Simulation summary

optB88-vdW//r²SCAN+rVV10 run on amorphous SiO2 with 4.1 OH per nm², HfCl4 adsorbed on a full inhibitor layer of phenylphosphonic acid (bound by PhPO3H2 + OH* → PC6H6O3* + H2O; 3.4 per nm²), 1.45 nm² cell (remark: not checked against measurements; includes a rearrangement of the surface; one patch of a glass that a learned potential made; the slab has a lower form) finished: energy change on adsorption of the intact molecule (negative if bound) = -1.50 eV
r²SCAN+rVV10 run on bare Cu(111) surface, reaction Ru(EtCp)2 → C14H17Ru* + H* (by C-H scission; Ru(EtCp)2 = bis(ethylcyclopentadienyl)ruthenium) at a full inhibitor layer of butyl(dimethylamino)dimethylsilane (bound by SiMe2(nBu)(NMe2) → SiC8H20N* + ½ H2; 1.3 per nm²), less one molecule per cell,, surface cell area 1.48 nm² (remark: not checked against measurements; the inhibitors move aside, over an unknown barrier) finished: ΔE_rxn (separated reactants → adsorbed products) = -0.20 eV
transition-state theory on rev-vdW-DF2//r²SCAN+rVV10 run on bare Ru(0001) surface, reaction RuO4 → RuO3* + O* at a full inhibitor layer of 1-octanethiol (bound by OctSH → C8H17S* + ½ H2; 5.7 per nm²), at a gas pressure of 10 Pa, in a 1.57 nm² simulation cell (remark: not checked against measurements; from a constrained structure, not a true saddle; the inhibitors move aside, over an unknown barrier; the rate leaves out the wait in a deeper state, so may be far too fast; the top may be a constrained point on the way into the layer; with estimated vibrations) finished: log10 of the fraction of impinging molecules that react at 250 °C = -8.1
transition-state theory on rev-vdW-DF2//r²SCAN+rVV10 run on amorphous TiO2 (4.1 OH per nm²) after chemisorption of Ru(C6H6)(chd) as O-Ru(C6H6)(chd·H)* at O-H* sites, with no ligand released, H2 adsorbed, surface cell area 1.46 nm² (remark: not checked against measurements; one patch of a glass that a learned potential made) finished: log10 of the rate coefficient for molecular desorption in s⁻¹ at 150 °C = 12.9, log10 of the rate coefficient for molecular desorption in s⁻¹ at 250 °C = 12.9, log10 of the rate coefficient for molecular desorption in s⁻¹ at 350 °C = 12.9, log10 of the rate coefficient for molecular desorption in s⁻¹ at 450 °C = 12.9
rev-vdW-DF2//r²SCAN+rVV10 run on clean TiN (100) facet, reaction [C3H4F3S]* + Ru(tmm)(CO)3 → [C3H4F3S]Ru(tmm)(CO)2* + CO (Ru(tmm)(CO)3 = tricarbonyl(trimethylenemethane)ruthenium) at a full inhibitor layer of CF3C2H4SH (bound by CF3C2H4SH → C3H4SF3* + ½ H2; 5.6 per nm²), surface cell area 1.78 nm² (remark: not checked against measurements; from a constrained structure, not a true saddle) finished: transition-state energy referenced to the reactants at infinite separation = 8.25 eV, energy barrier with respect to the adsorbed state = 8.47 eV
transition-state theory on rev-vdW-DF2//r²SCAN+rVV10 run on amorphous HfO2 with 6.7 OH per nm², H2O adsorbed on a full inhibitor layer of trimethoxy(phenyl)silane (bound by SiPh(OMe)3 + H* → SiC8H11O2* + CH4O; 2.5 per nm²), 1.19 nm² cell, gas at 10 Pa (remark: r2SCAN+rVV10 missed its lab check on layers' densities and losses; one patch of a glass that a learned potential made) finished: log10 of the equilibrium fractional coverage by the intact molecule at 250 °C, ignoring reactions = -7.2
r²SCAN+rVV10 run on bare W(110) surface, reaction Hf(NO3)4 → HfN4O12* (with its ring open) at a full inhibitor layer of butanethiol (bound by BuSH → C4H9S* + ½ H2; 6.1 per nm²), less one molecule per cell,, surface cell area 1.48 nm² (remark: not checked against measurements; other bonds change too; the inhibitors move aside, over an unknown barrier; the reference layer relaxed to a lower form) finished: ΔE_rxn (separated reactants → adsorbed products) = -11.17 eV
optB88-vdW//r²SCAN+rVV10 run on bare Mo(110) surface, reaction [C7H5O2]* + MoCl5 → Cl* + [C7H5O2]MoCl4* at a full inhibitor layer of benzoic acid (bound by PhCOOH → C7H5O2* + ½ H2; 2.0 per nm²), surface cell area 1.54 nm² (remark: not checked against measurements) finished: ΔE_rxn (separated reactants → adsorbed products) = -1.77 eV
transition-state theory on HSE06-D3(BJ)//r²SCAN+rVV10 run on amorphous WO3 with 4.1 OH per nm² (a model of tungsten's native oxide), MoO2Cl2 adsorbed on a full inhibitor layer of butylphosphonic acid (bound by BuPO3H2 + OH* → PC4H10O3* + H2O; 1.4 per nm²), 1.46 nm² cell (remark: not checked against measurements; one patch of a glass that a learned potential made; with estimated vibrations) finished: Arrhenius E_des for intact molecular desorption at 400 °C = 0.70 eV, log10 of the rate coefficient for molecular desorption in s⁻¹ at 250 °C = 11.2, log10 of the rate coefficient for molecular desorption in s⁻¹ at 400 °C = 12.8
transition-state theory on rev-vdW-DF2//r²SCAN+rVV10 run on amorphous Al2O3 with 7.2 OH per nm², reaction O-H* + GaCl3 → O-GaCl2* + HCl at a full inhibitor layer of (dimethylamino)trimethylsilane (bound by SiMe3(NMe2) + H* → SiC3H9* + C2H7N; 2.7 per nm²), 1.11 nm² cell, gas at 10 Pa (remark: not checked against measurements; one patch of a glass that a learned potential made; the slab has a lower form; with estimated vibrations) finished: base-10 logarithm of the reverse rate coefficient in s⁻¹ at 250 °C = 8.6, Arrhenius-form activation energy for release of the gaseous product from the surface at 250 °C = 0.22 eV, log10 of the rate coefficient for desorption of the gaseous product in s⁻¹ at 250 °C = 12.8
rev-vdW-DF2//r²SCAN+rVV10 run on bare C54 TiSi2(001) surface, reaction MoO2Cl2 → MoO2Cl* + Cl* at a full inhibitor layer of bis(dimethylamino)dimethylsilane (bound by SiMe2(NMe2)2 → SiC4H12N* + C2H6N*; 1.3 per nm²), less one molecule per cell,, surface cell area 1.57 nm² (remark: not checked against measurements; its electronic state is in doubt; other bonds change too; the slab has a lower form) finished: ΔE_rxn (separated reactants → adsorbed products) = -6.04 eV
r²SCAN+rVV10 run on amorphous Ta2O5 (4.7 OH per nm²) that has undergone O-H* + MoOCl4 → O-MoOCl3* + HCl, reaction MoOCl3* + H2 → MoHOCl2* + HCl, surface cell area 1.27 nm² (remark: one patch of a glass that a learned potential made; the precursor's own reaction is doubtful; the slab has a lower form) finished: d_Mo-H (new bond, product state) = 1.70 angstrom
HSE06-D3(BJ)//r²SCAN+rVV10 run on Si0.5Ge0.5(100)-(2×1), with one H on each dimer atom, Si3H8 adsorbed, 1.22 nm² cell (remark: not checked against measurements; one random arrangement of the alloy) finished: energy change on adsorption of the intact molecule (negative if bound) = -0.69 eV
r²SCAN+rVV10 run on amorphous MoO3 with 4.1 OH per nm² (a model of molybdenum's native oxide), full inhibitor layer of bis(dimethylamino)dimethylsilane (bound by SiMe2(NMe2)2 + H* → SiC4H12N* + C2H7N), 1.46 nm² cell, 2.0 molecules per nm² (remark: one patch of a glass that a learned potential made; this layer may not form) finished: van der Waals surface coverage = 0.78, maximum opening diameter = 3.0 angstrom, average elevation of the molecules' outermost atoms above the surface = 3.6 angstrom
transition-state theory on rev-vdW-DF2//r²SCAN+rVV10 run on NH2/H-terminated Si(100)-(2×1) (one of each per dimer, all NH2 on the same side of the dimer row), MoCl5 adsorbed, at a gas pressure of 10 Pa, in a 1.18 nm² simulation cell (remark: not checked against measurements; includes a rearrangement of the surface; the adsorbed molecule has a nearly broken bond) finished: log10 of the equilibrium fractional coverage by the intact molecule at 250 °C, ignoring reactions = 0.0
rev-vdW-DF2//r²SCAN+rVV10 run on clean (010) surface of orthorhombic NiSi (Pnma, b < a and b < c), reaction Ru(EtCp)2 → C14H17Ru* + H* (by C-H scission; Ru(EtCp)2 = bis(ethylcyclopentadienyl)ruthenium), surface cell area 1.13 nm² (remark: r2SCAN+rVV10 missed its lab check on barriers; a higher saddle may lie on the way; crowded by its periodic images; the slab has a lower form) finished: transition-state energy referenced to the reactants at infinite separation = -1.03 eV
transition-state theory on ωB97M-V//r²SCAN+rVV10 run on a-Si3N4 with 4.3 NH2/nm² and 4.3 NH/nm², reaction N-H* + Ru(EtCp)(NC4H4) → N-Ru(EtCp)* + pyrrole (Ru(EtCp)(NC4H4) = (ethylcyclopentadienyl)(pyrrolyl)ruthenium), at a gas pressure of 10 Pa, in a 1.16 nm² simulation cell (remark: r2SCAN+rVV10 missed its lab check on sticking probabilities; an upper limit; its edge-sharing tetrahedra may be unusually reactive; one patch of a glass that a learned potential made; the slab has a lower form) finished: log10 of the net turnover frequency in s⁻¹ at 150 °C, neglecting competing reactions = -7.6, log10 of the net turnover frequency in s⁻¹ at 250 °C, neglecting competing reactions = -6.5, log10 of the net turnover frequency in s⁻¹ at 350 °C, neglecting competing reactions = -5.7, log10 of the net turnover frequency in s⁻¹ at 450 °C, neglecting competing reactions = -5.1
RPBE//r²SCAN+rVV10 run on OH-terminated disordered RuO2 layer on Ru(0001) at 3.8 OH/nm², modelling native ruthenium oxide, reaction MoO2Br2 → MoO2Br* + Br*, surface cell area 1.57 nm² (remark: not checked against measurements; its electronic state is in doubt; one patch of a glass that a learned potential made) finished: ΔE_rxn (separated reactants → adsorbed products) = 0.76 eV
optB88-vdW//r²SCAN+rVV10 run on bare cubic TaN(100), distorted, full inhibitor layer of aniline (bound by aniline → C6H6N* + ½ H2), 1.54 nm² periodic slab, molecular surface concentration 3.9 nm⁻² (remark: r2SCAN+rVV10 missed its lab check on layers' densities and losses; its electronic state is in doubt) finished: total reaction energy of the layer divided by its number of molecules = -1.88 eV
rev-vdW-DF2//r²SCAN+rVV10 run on hydroxyl-covered hexagonal La2O3(0001) (OH coverage 10.0 nm⁻²), reaction [C4H9S]* + Ru(EtCp)2 → EtCp* + [C4H9S]Ru(EtCp) (Ru(EtCp)2 = bis(ethylcyclopentadienyl)ruthenium) at a full inhibitor layer of butanethiol (bound by BuSH + OH* → C4H9S* + H2O; 5.8 per nm²), surface cell area 1.20 nm² (remark: not checked against measurements; from a constrained structure, not a true saddle; the slab has a lower form; the surface has many forms, and lower ones may exist) finished: transition-state energy referenced to the reactants at infinite separation = 10.38 eV
transition-state theory on HSE06-D3(BJ)//r²SCAN+rVV10 run on wurtzite CoO(0001) with 5.7 bridging OH per nm² (a model of native cobalt oxide), reaction Ru(tmm)(CO)3 → Ru(tmm)(CO)2* + CO (Ru(tmm)(CO)3 = tricarbonyl(trimethylenemethane)ruthenium) at a full inhibitor layer of butylphosphonic acid (bound by BuPO3H2 → PC4H10O3* + H*; 2.8 per nm²), less one molecule per cell,, at a gas pressure of 10 Pa, in a 1.40 nm² simulation cell (remark: not checked against measurements; a product has no bond to the surface, and might desorb; an unconfirmed saddle; the separated products may be too high; with estimated vibrations) finished: log10 of the net turnover frequency in s⁻¹ at 150 °C, neglecting competing reactions = -11.4, log10 of the net turnover frequency in s⁻¹ at 250 °C, neglecting competing reactions = -9.3, log10 of the net turnover frequency in s⁻¹ at 350 °C, neglecting competing reactions = -7.8